Crystal & Space group & Functional & Remark & Result \\
\hline
Sr$_2$TmSbO$_6$ & P2$_1$/c & DFT-r2SCAN & - & C$_{44}$ 84.5 GPa; C$_{55}$ 78.2 GPa; C$_{66}$ 93.9 GPa; C$_{15}$ -1.1 GPa; C$_{25}$ 4.0 GPa; C$_{35}$ -4.6 GPa \\
CdZnSi$_2$As$_4$ & I-4 & DFT-HSE06 & - & computed direct band gap 1.69 eV; computed E$_g$ (with SOC) 1.63 eV \\
C13H13N3O4 & Pc & r2SCAN+rVV10 & - & hole effective mass along b 14 m_0; hole effective mass at 2° from the c axis 45 m_0 \\
Ag$_2$SeS & Cm & DFT-r2SCAN & - & CIELAB lightness 83; CIE 1976 a* coordinate -5; b* value 8; CIELAB chroma C* 9 \\
AgGa & Pnma & DFT-r2SCAN & - & unscreened Drude plasma energy 5.90 eV; minimum principal-axis bare plasma energy ħω_p,min 4.52 eV; lowest plasmon energy 11.75 eV; negative of the ratio of the real to the imaginary part of the permittivity at 633 nm 0.64; total solar absorptance of an opaque surface 28 %; luminous transmittance T$_{lum}$ for a 10 nm thin film 14 % \\
Ti4VCo5 & P4/mmm & DFT-r2SCAN & - & Ti 3d partial density of states at the Fermi level per eV per Ti atom 0.65; V 3d partial density of states at the Fermi level per eV per V atom 0.74; Co 3d partial density of states at the Fermi level per eV per Co atom 0.18 \\
Mg2Rh5ZnAs2 & P4/mbm & DFT-r2SCAN & - & mean Mg Bader volume 5.8 Å3; mean Rh Bader volume 19.4 Å3; mean Zn Bader volume 12.8 Å3; mean As Bader volume 15.3 Å3 \\
TiRhPdCu & F-43m & DFT-r2SCAN & - & average QTAIM charge of Ti 1.55 e; average QTAIM charge of Rh -0.82 e; average QTAIM charge of Pd -0.74 e; average QTAIM charge of Cu 0.01 e \\
CaGeO3 wollastonite & P-1 & DFT-r2SCAN & - & average QTAIM charge of Ca 1.64 e; average QTAIM charge of Ge 2.45 e; average QTAIM charge of O -1.36 e \\
Sc$_2$CoNiAl$_4$ & Amm2 & DFT-r2SCAN & - & width of the hyperbolic frequency range 0.00 eV; mean interband ε″ (800–2500 nm) 30 \\
CsNa2Cd2Cl7 & I4/mmm & DFT-HSE06 & - & computed direct band gap 4.25 eV; computed E$_g$ (with SOC) 3.81 eV \\
CaSc$_2$Se$_4$ & Cmcm & r2SCAN shifted to the HSE06 gap & - & computed absorption onset energy minus bandgap 0.71 eV; E$_{onset}$ (direct absorption, α = 10/μm) 2.88 eV; α at 589 nm (direct transitions only) 2.5 per μm; limiting efficiency of a 0.5-micrometre-thick solar cell based on the direct absorption spectrum 13.0 % \\
La$_3$Sn & Pm-3m & DFT-r2SCAN & - & K$_0$ 41 GPa \\
Ba$_5$Ag$_2$N$_2$ & C2/m & r2SCAN+rVV10 & - & reflectivity for light of wavelength 450 nm 35 %; reflectivity for light of wavelength 550 nm 36 %; reflectivity for light of wavelength 633 nm 37 %; reflectivity for light of wavelength 650 nm 37 % \\
CsBi$_3$Se$_5$ & Pnma & r2SCAN+rVV10 & - & Se 4p-band center vs. VBM (occupied states) -1.85 eV \\
TbYCr$_2$O$_8$ & F222 & DFT-HSE06 & 4f moments left out & maximum absolute site-projected moment within Cr spheres 0.79 μ_B \\